Simulation summary

Compound & Symmetry & Method & Result \\
\hline
zinc manganese oxide ZnMn$_3$O$_{10}$ & P1, triclinic & r²SCAN+U+rVV10 & electron mass (at 19° from [1−11]) 3.6 m_e; electron mass (at 9° from [110]) 7.4 m_e; electron mass (at 6° from [1−1−1]) 23 m_e \\
cesium neptunium oxide Cs$_3$Np$_2$O$_7$ & P2$_1$/m, monoclinic & r²SCAN & volume 19.2 Å³/atom \\